Simulation summary

clean (001)-oriented monoclinic HfO2 surface, surface Hf atom (bonded to 6 O, and to Cl of the adsorbate; 1.1 Å below the adsorbate-free surface's top heavy atom) beside intact adsorbed BCl3, adsorbed at an areal density of 0.95/nm² by r2SCAN on r2SCAN+rVV10 geometries (remark: the surface is metastable, as it has a lower form; at best metastable, as a reacted form is lower; a bond of the surface opens) → net Bader charge of the hafnium atom in the ground state 2.59 e, Bader charge of Hf with the core hole (hole charge included) 2.72 e
4H-silicon carbide, Mg replacing Si paired with vanadium replacing Si, 4H polytype, charge 0, spin 1/2, on the hexagonal site of Si and the quasi-cubic site of Si, about C1 symmetry, nucleus: Mg with 4 C at 2.06 to 2.16 Å, part of the defect, 2.16 Å from the atom with the most spin by DFT-HSE06 (remark: rough, as it's sensitive to the k-mesh; the isotropic part lacks core polarization) → ²⁵Mg isotropic hyperfine coupling constant 8.90 MHz, axial component b of the ²⁵Mg hyperfine tensor (A_∥ = A_iso + 2b) -3.38 MHz
single nitrogen adatom on the bare NiSi(010) surface indexed in the Pnma setting with b as the smallest lattice parameter by transition-state theory on rev-vdW-DF2 with r2SCAN+rVV10's prefactor (remark: the same calculation in r2SCAN+rVV10 missed its lab check on barriers; probably depends on the cell's size; the thin slab distorts; the surface is metastable, as it has a lower form) → single-path hopping rate in the most favourable direction at 25 °C 3.9e-14 s⁻¹, single-path hopping rate in the most favourable direction at 100 °C 8.1e-09 s⁻¹, single-path hopping rate in the most favourable direction at 250 °C 0.0096 s⁻¹, single-path hopping rate in the most favourable direction at 400 °C 22 s⁻¹
AuAl2 (Fm-3m), dissolved Pd, rich limits set by the pure elements or spontaneous vacancies, ignoring other compounds by DFT-r2SCAN (remark: this method missed its lab check) → equilibrium activation energy Q for diffusion via Al vacancies in the Au-rich limit, measured from its lowest-energy site 2.31 eV, activation energy for Al-vacancy-mediated diffusion at equilibrium under Al-rich conditions, referenced to the most stable site 5.21 eV
gaseous W(CO)4(NMe3), name: tetracarbonyl(trimethylamine)tungsten by ωB97X-D3(BJ) → maximum C-W-N angle 158 degrees
the aqueous cleavage of the Si-O bond of Si(OH)2-O in the ring Si(OH)2O(SiH2O) (a cluster model of strained SiO2) by H3PO4 with H3O⁺, 3 further explicit waters, etchant at 1 mol/L, its parts already together, associative path by ωB97M-V/C-PCM//B3LYP-D4 (remark: this method missed its lab check; the change with temperature is unreliable) → log₁₀(k_TST/s⁻¹) per bond (80 °C, [preassociated etchant] = 1 M) 6.0, log₁₀(k_TST/s⁻¹) per bond (160 °C, [preassociated etchant] = 1 M) 5.3
the reaction Co(CO)3(NO)* → Co(CO)3* + NO* on Al/Co-terminated CoAl(110) precovered with 4.4 H per nm², 0.91 nm² cell by rev-vdW-DF2 (remark: the program warned about an electronic state) → breaking Co-N bond distance at the TS 2.88 angstrom, TS imaginary mode frequency with a frozen slab (absolute value) 161 1/cm, q_Bader(ads) at the TS -2.05 e, E_ZPE(TS) − E_ZPE(IS) -0.05 eV
an extra Zn atom in amorphous Ni55W45, relaxed from the largest voids, mean over sites by RPBE on r2SCAN geometries (remark: not checked against measurements; a learned potential made the glass; other atoms move most in some hops) → insertion energy at the transition state of the easiest hop, with respect to bulk Zn 1.92 eV
O dangling bond (backed by one Si) with added H near the interface of amorphous SiO2 on monolayer MoS2, in the amorphous SiO2, 0.5 Å away from interface 1 by HSE06+D3(BJ) (remark: one site in one model; a lower structure may be missing; this method missed its lab check) → binding energy (positive if bound) relative to interstitial H 5.1 Å into the amorphous SiO2 (Fermi level at mid-gap of monolayer MoS2) 3.48 eV, binding energy (positive if bound) relative to interstitial H 5.1 Å into the amorphous SiO2 (Fermi level at the CBM of monolayer MoS2) 3.02 eV
reaction Sc(Me-amd)3* → Sc(Me-amd)2* + Me-amd* on Al/Sc-terminated Al3Sc(111) precovered with 3.4 C2H5 per nm², 2.03 nm² cell, Me-amd: N,N'-dimethylacetamidinate by rev-vdW-DF2 (remark: this method missed its lab check on clean surfaces' barriers; the saddle has no imaginary mode on a rigid slab) → forward activation barrier from the adsorbed reactant 0.49 eV, E_a,app (from the gas-phase reactant) -0.92 eV, change in apparent activation energy relative to the clean surface, both measured from the gas phase 1.51 eV
H-covered Ge(001)-2×1, reaction SiH2Cl2(g) + H* → SiHCl2* + H2(g) (exchange with a surface group; the two bonds swap partners) at a surface Sn atom next to Ge, 2.56 nm² cell by RPBE//r2SCAN+rVV10 (remark: not checked against measurements) → E_ads before reaction (negative = bound) 0.25 eV, ΔE_rxn from the separated reactants to the separated products -0.05 eV, E(adsorbed products) − E(separated reactants), before desorption -0.01 eV, desorption energy of the volatile product -0.04 eV
clean Ni(111), Mo atom (in Cl4Mo; bonded to 4 Cl, and to 3 Ni of the surface) of the adsorbed product of the step MoCl5 → MoCl4* + Cl*, adsorbed at an areal density of 1.20/nm² by r2SCAN ΔSCF on r2SCAN+rVV10 geometries (remark: not checked against measurements; the product may have lower forms; about the mean of a spin-split line; less sure for a transition metal in a compound) → vacuum-referenced Mo 3d5/2 binding-energy shift from Mo bonded to 6 C in gas-phase molybdenum hexacarbonyl (using the adsorbate-free surface's work function) -1.91 eV, initial-state part of the Mo 3d5/2 shift (relative to Mo bonded to 6 C in gaseous hexacarbonylmolybdenum, after adding the adsorbate-free surface's work function) 1.00 eV, final-state (screening) part of the Mo 3d5/2 shift (relative to Mo bonded to 6 C in gaseous hexacarbonylmolybdenum, after adding the adsorbate-free surface's work function) -2.91 eV
β-silicon nitride, Ge replacing Si paired with a N vacancy, ground-state structure at each charge state q by DFT-HSE06 (remark: its two charges lie on unlike sites or axes; not checked against measurements) → donor level (+/0) above E_v 2.71 eV, shift per unit pressure of the (+1/0) defect level measured from the valence band edge, E_T − E_V -5 meV/GPa, pressure coefficient of the depth of the (+1/0) charge transition level below the conduction band edge 18 meV/GPa
OH-functionalized amorphous Ta2O5 (4.7 groups/nm²), reaction O-TiCl3* + H2O → O-TiCl2(OH)* + HCl (co-reactant's ligand exchange; following O-H* + TiCl4 → O-TiCl3* + HCl; the grafted Ti is bonded to two O and one OH of the surface), simulation box cross-sectional area: 1.27 nm2 by HSE06-D3(BJ)//r2SCAN+rVV10 (remark: not checked against measurements; one patch of a glass that a learned potential made) → adsorption energy E_ads of the reactant (negative = exothermic) -0.88 eV, ΔE_rxn (separated reactants → separated products) 0.31 eV, overall reaction energy at the most favourable site found (isolated reactants → isolated products) 0.09 eV, energy of reaction with all products still adsorbed, relative to the isolated reactants -0.17 eV, energy of desorption of the volatile reaction product 0.48 eV
aqueous conversion of [Ce(C2F3O2)(H2O)8]²⁺ (tricapped trigonal prismatic, doublet, ligand bound by 1 carboxyl O) to [Ce(C2F3O2)(H2O)6]²⁺ (square antiprismatic, doublet, ligand bound by 2 carboxyl O), balanced by liquid water; ligand, in any protonation state: trifluoroacetate by ωB97M-V/SMD//B3LYP-D4 with no outer waters (remark: not checked against measurements) → standard Gibbs free energy change at 25 °C 6.7 kJ mol⁻¹
non-crystalline In–Ga–Zn oxide with [In]:[Ga]:[Zn] = 3:1:1, O atom (neighbours Ga at 1.87 Å (which has 5 O), Zn at 1.91 Å (4 O), In at 2.07 Å (6 O); 2.4 Å from the defect) at an O vacancy holding one H (charge +1; as H on metal; the missing O was bonded to 1 In and 2 Ga; nearest metals Ga at 1.9 Å, Ga at 2.2 Å, In at 2.8 Å, In at 3.4 Å and In at 3.5 Å) by DFT-r2SCAN (remark: not checked against measurements; a learned potential made the glass; without the cell's charged background, about 0.2 eV higher per unit of positive charge; with the core hole its sign may differ) → initial-state ΔBE(O 1s) vs. the O mean in the defect-free film -0.50 eV, O 1s BE shift (initial state only, same atom, defective minus pristine) 0.48 eV
vitreous Ga2O3, reaction Ga-O + H2S → Ga-SH + H-O of one molecule with one Ga-O bond, single 1.91 Å bond picked for low TS energy, attacked Ga 5-fold coordinated by O, leaving O 3-fold coordinated by Ga with its other bonds at 120° and 121° to this one by r2SCAN+rVV10 (remark: barely checked against measurements; a learned potential made the glass; other bonds change too; probably about 0.2 eV too low, to judge by coupled cluster on molecules; the search is unsure in glasses with a metal; the attacked bond doesn't fully break) → E(TS) − E(free molecule) − E(empty glass) 0.57 eV, energy barrier relative to the most stable pre-reaction complex at the bond 0.64 eV
elementary step Si2Cl6* → SiCl2SiCl3* + Cl* on the Co/Si-terminated CoSi(100) surface precovered by 2.6 Me-amd nm⁻², 1.56 nm² cell, Me-amd: N,N'-dimethylacetamidinate by harmonic transition-state theory on RPBE//rev-vdW-DF2 (remark: the saddle has no imaginary mode on a rigid slab; may be too fast, as any rise to the separated fragments isn't counted; the reactant is unbound in this method, so this means little) → log10 of the forward rate coefficient in s⁻¹ at 200 °C 11.6, log10 of the forward rate coefficient in s⁻¹ at 300 °C 11.8, log10 of the forward rate coefficient in s⁻¹ at 400 °C 12.0
extra oxygen atom in an interstitial position near the boundary between Al2O3 (amorphous) and In2O3(001) (bixbyite), 2.7 Å into the amorphous Al2O3 layer from interface #2, charge-+2 geometry bonded to 1 Al + 1 In + 1 O, charge--2 geometry bonded to 2 Al + 2 In by DFT-r2SCAN (remark: one site in one model; includes a wider rearrangement of the stack; the defect moves or rebonds away from this site; not converged with the cell's size; its depth differs with its charge; the same calculation in HSE06 missed its lab check) → effective electron correlation energy, U_eff, of the defect in charge state -1 0.37 eV
WC (tungsten carbide) (#187), vacancy-mediated Ir diffusion, at a C lattice site with a paired C vacancy, rich limits bounded by the pure elements or by spontaneously forming vacancies, no competing compounds included by optB86b-vdW on r2SCAN geometries (remark: the same calculation in r2SCAN missed its lab check; diffusion in real samples may be far faster) → diffusion activation energy at the equilibrium vacancy concentration under W-rich conditions 4.68 eV, diffusion activation energy at the equilibrium vacancy concentration under C-rich conditions 5.17 eV
bulk InP (F-43m) in which Ga substitutes for 6.25% of the In (N_Ga = 1.2×10²¹ cm⁻³), neutral dopants in a periodic supercell, lattice constants fixed at the undoped r2SCAN+rVV10 values, without SOC by DFT-r2SCAN (remark: not checked against measurements) → theoretical E_C − E_V of the undoped host 1.083 eV, theoretical energy gap between the highest occupied and lowest unoccupied bands of the doped cell on the k-point mesh 1.043 eV
ZrO2 in the tetragonal P42/nmc structure with Ho replacing 6.25% of the cations, charge-balanced by vacancies on 1.56% of the O sites, zero stress, one Zr30Ho2O63 special quasirandom structure (SQS) by HSE06 on r2SCAN+rVV10 geometries (remark: the same calculation in r2SCAN+rVV10 missed its lab check) → energy difference from the polar Pca2_1 phase, E − E(Pca2_1) 4.5 meV per formula unit
a shorted capacitor of wurtzite Al0.75Y0.25N (0001) between Ni(111) electrodes, 8 cation planes thick, ordered alloy with zigzag chains of the rarer cation, fcc Ni strained to fit the film, abrupt single-domain model, at the interface that the polarization points toward by r2SCAN+rVV10 (remark: not checked against measurements) → areal density of contacts between yttrium in the film and nickel in the electrode 18.8 per nm², shortest contact distance between film Y and electrode Ni atoms 2.56 angstrom, average Y(film)–Ni(electrode) contact distance 3.24 angstrom
interstitial O near the SiO2 interfaces with the +c and −c polar faces of 4H-SiC (interface model 3), 5.6 Å into the 4H-SiC from interface 1, the Si face, (0001), of 4H-SiC against SiO2, bonded to 1 C + 2 Si at charge +2, bonded to 4 Si at charge -2, Fermi level at the VBM of 4H-SiC, against O2 molecules by DFT-r2SCAN (remark: one site in one model; a charge may be bound only by the small cell; not checked against measurements) → E^f (q = -1) 4.01 eV